monoclinic ZrHf3Y4Sb4 in C2/m by optB88-vdW → electronic density of states near the Fermi level (within about 0.4 eV) 0.955 states/eV per atom